Relaxed structures from a DFT study of interstitial H at the Al core of the 30° Shockley partial in AlSb (F-43m)

They can include metastable forms and reference structures, such as a clean host or a free molecule. Learned potentials proposed many of the starting structures, and made any amorphous part.

The defect in the dipole's cell (Al288HSb288, charge +1), relaxed in r2SCAN:
577
Lattice="23.3494 -21.4254 1.0394 22.1577 21.4254 -0.9375 0 0 17.4789" pbc="T T T"
Sb 13.612 10.248 -0.397
Al 16.155 11.129 -0.262
Al 31.292 11.142 -0.332
Sb 18.729 6.684 -0.211
Sb 26.306 6.672 -0.178
Al 21.257 7.565 -0.175
Al 28.818 7.56 -0.236
Sb 21.229 10.238 -0.19
Sb 28.788 10.23 -0.242
Al 23.753 11.124 -0.186
Sb 16.185 13.812 -0.234
Al 18.725 14.697 -0.157
Al 26.273 14.69 -0.181
Sb 23.865 3.106 -0.09
Al 18.799 4.012 -0.138
Al 26.375 4.001 -0.113
Sb 23.755 13.799 -0.147
Sb 18.794 17.374 -0.064
Sb 26.299 17.364 -0.097
Al 23.996 0.436 0.042
Al 16.573 0.457 0.048
Al 21.333 18.283 -0.038
Sb 14.118 -0.489 0.136
Al 14.142 -3.17 0.299
Al 29.255 -3.135 0.273
Sb 31.909 -7.569 0.429
Al 11.685 -6.867 0.498
Al 34.446 -6.641 0.536
Sb 11.712 -4.238 0.507
Sb 34.477 -3.932 0.456
Sb 9.135 -7.63 0.64
Al 6.644 -3.15 0.771
Al 37.043 -3.066 0.913
Sb 6.699 -0.458 0.931
Al 4.251 0.486 1.043
Sb 44.903 -0.462 1.164
Al 42.407 0.45 1.232
Sb 4.61 3.142 1.319
Sb 37.196 -0.405 1.364
Al 7.178 4.01 1.394
Sb 7.238 6.689 1.496
Al 37.584 4.089 1.616
Sb 37.621 6.747 1.653
Al 9.789 7.544 1.704
Sb 12.44 3.073 1.826
Sb 35.079 3.259 1.815
Al 32.584 7.621 1.802
Sb 32.568 10.28 1.827
Al 12.345 11.162 1.765
Sb 14.911 6.682 1.869
Sb 30.09 6.685 1.939
Sb 17.43 10.246 1.935
Sb 10.438 -0.67 1.996
Al 14.968 4.004 1.953
Al 30.147 4.013 2.017
Sb 22.523 6.673 2.018
Al 17.447 7.568 1.96
Al 25.043 7.56 2.008
Sb 25.011 10.231 1.995
Al 19.963 11.129 1.992
Al 27.528 11.117 1.951
Sb 19.979 13.806 2.031
Sb 27.52 13.787 1.986
Al 22.507 14.698 2.048
Sb 32.749 -0.459 2.147
Sb 20.073 3.114 2.07
Sb 27.645 3.109 2.074
Al 22.593 4.001 2.084
Sb 22.561 17.374 2.14
Al 25.085 18.282 2.115
Sb 25.282 -0.463 2.229
Al 20.236 0.447 2.245
Al 27.782 0.44 2.211
Sb 17.73 -0.45 2.293
Al 12.822 0.447 2.254
Sb 20.403 -18.296 2.392
Al 22.924 -17.389 2.356
Sb 22.992 -14.714 2.44
Sb 22.923 -4.018 2.378
Al 17.877 -3.123 2.405
Al 25.442 -3.132 2.388
Al 17.976 -13.801 2.504
Al 25.521 -13.825 2.452
Sb 17.977 -11.132 2.532
Sb 25.545 -11.148 2.483
Al 28.077 -10.266 2.533
Al 20.494 -10.248 2.483
Sb 20.468 -7.576 2.466
Sb 28.068 -7.587 2.504
Al 15.42 -6.706 2.549
Al 22.988 -6.69 2.451
Sb 15.377 -4.032 2.499
Sb 30.556 -4.02 2.493
Al 30.6 -6.699 2.589
Al 10.4 -3.284 2.619
Al 33.079 -3.09 2.553
Al 35.066 0.723 2.624
Sb 33.166 -11.184 2.693
Al 12.935 -10.287 2.672
Sb 12.921 -7.625 2.708
Sb 35.72 -7.565 2.751
Al 7.873 -6.755 2.839
Sb 7.886 -4.092 2.904
Al 38.269 -6.706 2.981
Al 8.164 0.457 3.001
Sb 38.331 -4.026 3.072
Al 40.894 -3.143 3.169
Sb 3.083 -0.461 3.236
Al 0.593 0.459 3.298
Sb 41.155 -0.474 3.395
Al 38.662 0.404 3.5
Sb 8.502 3.082 3.563
Sb 38.807 3.104 3.746
Al 11.079 3.909 3.944
Sb 11.075 6.613 3.918
Al 36.367 7.616 3.858
Al 33.865 4.186 4.005
Sb 33.829 6.823 3.992
Al 13.609 7.549 4.031
Sb 13.613 10.245 3.975
Al 31.307 11.142 4.032
Al 28.827 7.573 4.128
Sb 28.795 10.243 4.125
Al 16.152 11.133 4.11
Sb 16.176 13.818 4.14
Sb 16.255 3.113 4.179
Sb 31.424 3.111 4.179
Al 18.789 4.001 4.236
Sb 18.723 6.676 4.16
Sb 26.315 6.675 4.189
Al 21.252 7.561 4.196
Sb 21.229 10.237 4.178
Al 23.754 11.127 4.184
Sb 23.766 13.804 4.221
Al 18.716 14.698 4.219
Al 26.287 14.698 4.188
Al 31.513 0.418 4.345
Sb 23.87 3.109 4.277
Al 26.378 4.003 4.252
Sb 18.776 17.374 4.318
Sb 26.342 17.377 4.269
Al 21.312 18.281 4.338
Sb 21.529 -0.455 4.421
Sb 29.017 -0.462 4.421
Al 16.408 0.449 4.446
Al 24.028 0.44 4.406
Sb 24.167 -18.289 4.535
Al 19.151 -17.395 4.594
Al 26.704 -17.386 4.551
Sb 26.781 -14.71 4.64
Al 21.734 -13.821 4.633
Sb 24.256 -7.582 4.645
Sb 19.148 -4.019 4.586
Sb 26.724 -4.026 4.594
Al 21.657 -3.125 4.555
Al 29.246 -3.125 4.64
Sb 13.879 -0.47 4.563
Sb 19.215 -14.717 4.671
Al 29.321 -13.827 4.71
Sb 21.75 -11.144 4.665
Sb 29.358 -11.144 4.731
Al 16.721 -10.252 4.728
Al 24.274 -10.257 4.664
Sb 16.697 -7.584 4.718
Al 19.208 -6.691 4.653
Al 26.784 -6.701 4.675
Al 14.099 -3.14 4.673
Sb 14.214 -11.156 4.825
Sb 31.916 -7.562 4.795
Sb 34.485 -3.911 4.79
Al 31.899 -10.258 4.852
Al 11.626 -6.695 4.875
Al 34.449 -6.62 4.895
Sb 11.591 -3.998 4.891
Sb 9.13 -7.617 5.008
Al 6.709 -3.156 5.135
Sb 6.977 -0.473 5.241
Al 35.121 0.721 5.238
Al 37.07 -3.1 5.257
Al 4.449 0.455 5.374
Sb 44.826 -0.462 5.558
Al 42.332 0.452 5.633
Sb 37.435 -0.473 5.708
Sb 4.64 3.127 5.678
Al 7.197 4.002 5.744
Al 37.61 4.09 5.948
Sb 7.249 6.684 5.853
Sb 37.631 6.748 6.02
Sb 35.12 3.239 6.127
Al 9.796 7.545 6.066
Al 12.343 11.17 6.132
Sb 12.399 3.047 6.219
Sb 14.898 6.663 6.244
Al 32.575 7.638 6.2
Sb 32.564 10.293 6.211
Al 14.945 3.979 6.332
Al 30.139 4.017 6.339
Sb 30.085 6.69 6.306
Al 17.438 7.557 6.33
Sb 17.427 10.237 6.303
Al 27.527 11.114 6.321
Sb 20.08 3.115 6.437
Sb 27.639 3.11 6.441
Sb 22.526 6.673 6.386
Al 25.045 7.558 6.373
Sb 25.01 10.23 6.364
Al 19.961 11.123 6.361
Sb 19.982 13.8 6.396
Sb 27.515 13.782 6.361
Al 22.51 14.697 6.413
Sb 32.966 -0.393 6.473
Al 22.599 4.001 6.452
Sb 22.57 17.373 6.499
Al 25.093 18.287 6.47
Sb 17.759 -0.456 6.596
Sb 25.267 -0.463 6.616
Al 20.257 0.447 6.582
Al 27.763 0.439 6.588
Al 22.913 -17.387 6.73
Sb 20.389 -18.295 6.765
Sb 22.988 -14.712 6.811
Al 25.515 -13.815 6.823
Sb 20.468 -7.574 6.843
Al 22.987 -6.69 6.824
Sb 15.379 -4.037 6.84
Sb 22.922 -4.018 6.755
Sb 30.588 -3.992 6.848
Al 17.879 -3.127 6.759
Al 25.44 -3.132 6.758
Al 12.666 0.428 6.806
Al 17.982 -13.798 6.87
Sb 17.979 -11.129 6.906
Sb 25.547 -11.139 6.853
Al 28.081 -10.255 6.904
Al 20.496 -10.246 6.856
Sb 28.08 -7.574 6.872
Al 15.426 -6.71 6.904
Al 33.117 -3.045 6.893
Al 12.935 -10.288 7.008
Sb 12.924 -7.628 7.003
Al 30.615 -6.677 6.952
Sb 33.168 -11.183 7.059
Sb 35.713 -7.557 7.116
Al 7.867 -6.766 7.218
Al 10.374 -3.279 7.193
Sb 7.864 -4.106 7.311
Al 38.261 -6.702 7.36
Sb 38.311 -4.019 7.462
Sb 3.128 -0.454 7.528
Al 40.872 -3.135 7.55
Al 0.631 0.46 7.613
Al 8.003 0.485 7.557
Sb 10.37 -0.663 7.81
Sb 41.071 -0.458 7.815
Al 38.575 0.48 7.94
Sb 8.463 3.113 7.954
Sb 38.793 3.152 8.125
Al 36.366 7.624 8.221
Al 11.056 3.925 8.326
Al 33.86 4.077 8.325
Sb 11.066 6.624 8.291
Sb 33.853 6.743 8.345
Sb 13.612 10.249 8.341
Al 13.604 7.553 8.4
Al 31.291 11.145 8.405
Sb 16.276 3.114 8.546
Sb 31.389 3.143 8.528
Sb 18.729 6.685 8.529
Al 28.818 7.563 8.496
Sb 21.229 10.239 8.549
Sb 28.788 10.232 8.495
Al 16.155 11.128 8.477
Sb 16.185 13.811 8.504
Al 31.595 0.482 8.595
Sb 23.868 3.107 8.65
Al 18.799 4.013 8.602
Al 26.378 4.001 8.621
Sb 26.307 6.672 8.561
Al 21.257 7.565 8.564
Al 23.753 11.125 8.554
Sb 23.755 13.799 8.593
Al 18.725 14.696 8.583
Al 26.273 14.69 8.559
Sb 26.299 17.364 8.642
Sb 29.096 -0.451 8.749
Sb 18.794 17.373 8.674
Al 21.333 18.283 8.701
Sb 21.49 -0.452 8.803
Al 24.001 0.437 8.784
Al 16.572 0.457 8.789
Sb 24.177 -18.289 8.895
Al 26.714 -17.388 8.907
Al 21.645 -3.123 8.925
Sb 14.118 -0.488 8.876
Al 19.154 -17.388 8.97
Sb 19.216 -14.711 9.042
Sb 26.785 -14.712 9
Al 21.735 -13.818 9.005
Sb 21.755 -11.142 9.035
Al 24.279 -10.253 9.035
Sb 24.265 -7.577 9.013
Al 19.196 -6.687 9.025
Al 26.792 -6.693 9.041
Sb 19.132 -4.013 8.958
Sb 26.738 -4.016 8.958
Al 14.142 -3.169 9.039
Al 29.264 -3.119 8.991
Al 29.327 -13.837 9.073
Sb 29.36 -11.151 9.097
Al 16.71 -10.25 9.098
Sb 16.681 -7.579 9.092
Sb 14.192 -11.133 9.194
Al 31.898 -10.261 9.219
Sb 31.911 -7.564 9.163
Al 11.685 -6.866 9.237
Sb 11.712 -4.237 9.246
Sb 34.466 -3.914 9.157
Al 34.443 -6.622 9.265
Sb 9.135 -7.627 9.379
Al 6.644 -3.151 9.51
Al 37.03 -3.08 9.64
Sb 6.698 -0.458 9.671
Al 4.25 0.486 9.783
Sb 44.906 -0.462 9.903
Al 42.411 0.451 9.965
Sb 37.229 -0.417 10.085
Sb 4.61 3.142 10.059
Al 7.178 4.01 10.134
Sb 7.238 6.69 10.235
Al 37.593 4.089 10.341
Sb 37.624 6.748 10.388
Al 9.79 7.545 10.442
Sb 35.075 3.287 10.526
Al 32.583 7.632 10.533
Al 12.344 11.166 10.502
Sb 12.44 3.073 10.566
Sb 14.911 6.682 10.608
Sb 32.567 10.289 10.566
Sb 10.437 -0.67 10.735
Al 14.967 4.005 10.693
Al 30.145 4.023 10.725
Sb 30.091 6.694 10.673
Al 17.447 7.568 10.7
Al 25.043 7.56 10.746
Sb 17.43 10.246 10.675
Sb 25.011 10.232 10.735
Al 19.963 11.129 10.732
Al 27.529 11.117 10.69
Sb 27.521 13.787 10.726
Sb 32.751 -0.467 10.828
Sb 20.074 3.115 10.809
Sb 27.65 3.111 10.81
Al 22.594 4.002 10.821
Sb 22.524 6.673 10.757
Sb 19.979 13.806 10.771
Al 22.507 14.698 10.788
Al 27.814 0.441 10.923
Sb 22.561 17.374 10.88
Al 25.085 18.282 10.855
Sb 25.306 -0.458 10.966
Sb 17.73 -0.45 11.033
Al 12.821 0.447 10.993
Al 20.236 0.448 10.985
Sb 20.404 -18.295 11.13
Al 22.925 -17.388 11.095
Sb 22.929 -4.014 11.117
Al 17.877 -3.122 11.144
Al 25.449 -3.128 11.122
Sb 22.994 -14.713 11.179
Al 17.978 -13.799 11.24
Al 25.522 -13.824 11.191
Sb 25.547 -11.146 11.222
Al 20.496 -10.246 11.222
Sb 20.471 -7.573 11.205
Sb 28.071 -7.584 11.241
Al 22.991 -6.687 11.189
Sb 15.377 -4.03 11.238
Sb 30.561 -4.017 11.218
Al 35.065 0.726 11.215
Sb 17.979 -11.131 11.27
Al 28.079 -10.263 11.271
Al 15.421 -6.704 11.288
Al 30.604 -6.697 11.322
Al 33.086 -3.096 11.271
Sb 33.166 -11.182 11.431
Al 12.936 -10.284 11.41
Sb 12.922 -7.622 11.448
Al 10.4 -3.284 11.358
Sb 35.718 -7.559 11.481
Al 7.873 -6.755 11.579
Sb 7.886 -4.092 11.644
Al 38.268 -6.708 11.719
Al 8.163 0.457 11.74
Sb 38.329 -4.026 11.803
Al 40.894 -3.146 11.907
Sb 3.083 -0.461 11.976
Al 0.592 0.459 12.039
Sb 41.167 -0.476 12.134
Al 38.678 0.404 12.225
Sb 8.502 3.082 12.302
Sb 38.805 3.105 12.481
Al 36.374 7.622 12.592
Al 11.078 3.909 12.683
Al 33.874 4.211 12.722
Sb 11.075 6.614 12.657
Sb 33.831 6.842 12.726
Sb 13.612 10.246 12.712
Al 13.609 7.55 12.77
Al 16.152 11.134 12.849
Al 31.307 11.142 12.774
Sb 16.255 3.113 12.918
Sb 31.424 3.163 12.911
Sb 18.723 6.676 12.9
Sb 26.315 6.676 12.928
Al 21.252 7.562 12.935
Al 28.827 7.573 12.866
Sb 21.23 10.237 12.918
Sb 28.796 10.243 12.865
Al 23.755 11.127 12.924
Sb 16.175 13.819 12.879
Al 26.288 14.697 12.928
Al 31.509 0.493 12.963
Sb 23.871 3.11 13.015
Al 18.789 4.002 12.975
Al 26.378 4.004 12.986
Sb 23.766 13.804 12.96
Al 18.716 14.698 12.958
Sb 26.342 17.377 13.008
Al 24.035 0.441 13.136
Sb 18.774 17.375 13.058
Al 21.312 18.281 13.078
Sb 21.534 -0.454 13.158
Sb 29.038 -0.458 13.161
Al 16.407 0.45 13.185
Sb 24.167 -18.289 13.275
Al 19.155 -17.395 13.332
Al 26.704 -17.386 13.291
Sb 19.15 -4.018 13.325
Sb 26.729 -4.021 13.332
Al 21.659 -3.124 13.293
Sb 13.879 -0.47 13.303
Sb 19.215 -14.717 13.409
Sb 26.781 -14.71 13.38
Al 21.735 -13.821 13.372
Al 29.321 -13.827 13.449
Sb 21.751 -11.143 13.405
Al 24.276 -10.255 13.403
Sb 24.259 -7.579 13.384
Al 19.21 -6.689 13.392
Al 26.788 -6.698 13.412
Al 14.099 -3.139 13.413
Al 29.255 -3.129 13.365
Sb 29.359 -11.143 13.469
Al 16.724 -10.25 13.467
Sb 16.699 -7.582 13.457
Sb 31.916 -7.562 13.532
Sb 34.488 -3.913 13.52
Sb 14.217 -11.152 13.563
Al 31.9 -10.26 13.59
Al 11.626 -6.694 13.615
Al 34.453 -6.63 13.633
Sb 11.591 -3.998 13.631
Sb 9.13 -7.617 13.749
Al 35.323 0.86 13.792
Al 6.71 -3.156 13.875
Al 37.073 -3.118 13.992
Sb 6.977 -0.474 13.98
Al 4.449 0.455 14.114
Sb 44.824 -0.462 14.299
Al 42.33 0.454 14.378
Sb 4.64 3.127 14.418
Sb 37.475 -0.49 14.458
Al 7.197 4.001 14.483
Sb 7.249 6.684 14.592
Al 37.62 4.094 14.689
Sb 37.631 6.752 14.758
Al 9.796 7.544 14.805
Sb 35.107 3.276 14.868
Al 32.577 7.634 14.943
Al 12.344 11.167 14.872
Sb 12.399 3.047 14.958
Sb 14.898 6.663 14.983
Sb 30.085 6.691 15.048
Sb 17.426 10.237 15.042
Sb 32.565 10.29 14.952
Al 14.945 3.979 15.071
Al 30.129 4.02 15.089
Sb 22.526 6.673 15.125
Al 17.437 7.558 15.07
Al 25.045 7.558 15.113
Sb 25.01 10.229 15.104
Al 19.961 11.123 15.1
Al 27.527 11.112 15.061
Sb 19.982 13.801 15.136
Sb 27.515 13.781 15.101
Sb 32.658 -0.53 15.244
Sb 20.08 3.115 15.176
Sb 27.633 3.113 15.181
Al 22.599 4.001 15.19
Al 22.51 14.697 15.153
Sb 22.569 17.374 15.238
Al 25.093 18.287 15.209
Sb 17.76 -0.456 15.334
Sb 25.267 -0.463 15.35
H 34.308 0.132 15.263
Al 20.258 0.447 15.317
Al 27.76 0.445 15.322
Sb 20.386 -18.294 15.506
Al 22.912 -17.388 15.469
Sb 22.923 -4.017 15.493
Al 17.879 -3.127 15.498
Al 25.441 -3.132 15.498
Al 12.666 0.428 15.545
Sb 22.987 -14.712 15.55
Al 17.985 -13.798 15.609
Al 25.515 -13.817 15.563
Sb 17.979 -11.13 15.645
Sb 25.545 -11.141 15.592
Al 28.079 -10.261 15.643
Al 20.496 -10.246 15.595
Sb 20.468 -7.574 15.582
Sb 28.074 -7.58 15.612
Al 15.426 -6.71 15.643
Al 22.988 -6.691 15.563
Sb 15.379 -4.038 15.579
Sb 30.564 -4.011 15.593
Al 12.936 -10.289 15.747
Sb 12.924 -7.629 15.743
Al 30.611 -6.7 15.694
Al 33.128 -3.181 15.671
Sb 33.167 -11.183 15.799
Sb 35.714 -7.558 15.858
Al 10.374 -3.28 15.933
Al 7.867 -6.766 15.958
Al 38.262 -6.702 16.101
Sb 7.864 -4.106 16.051
Sb 38.31 -4.016 16.207
Al 40.873 -3.133 16.292
Sb 3.128 -0.454 16.267
Al 8.004 0.485 16.296
Al 0.63 0.46 16.354
Sb 10.371 -0.663 16.55
Sb 41.063 -0.456 16.559
Al 38.568 0.489 16.718
Sb 8.464 3.113 16.693
Sb 38.788 3.159 16.872
Sb 11.066 6.624 17.03
Al 36.365 7.619 16.965
Al 11.056 3.925 17.065
Al 33.859 4.059 17.11
Sb 33.853 6.728 17.088
Al 13.604 7.553 17.14
Sb 16.276 3.113 17.285
Sb 31.38 3.145 17.28
Sb 21.487 -0.453 17.539
Sb 29.038 -0.469 17.506
Al 31.51 0.493 17.476
Sb 24.176 -18.29 17.635
Al 26.714 -17.389 17.646
Al 19.152 -17.387 17.712
Sb 26.785 -14.713 17.74
Al 21.734 -13.819 17.745
Sb 19.131 -4.015 17.697
Sb 26.73 -4.024 17.7
Al 21.644 -3.124 17.664
Sb 19.214 -14.711 17.784
Al 29.327 -13.839 17.812
Sb 29.358 -11.153 17.838
Sb 21.753 -11.144 17.775
Al 16.708 -10.253 17.838
Al 24.277 -10.256 17.775
Sb 16.68 -7.581 17.831
Sb 24.261 -7.581 17.753
Al 19.195 -6.688 17.764
Al 26.788 -6.699 17.784
Sb 14.19 -11.138 17.933
Al 31.898 -10.266 17.96
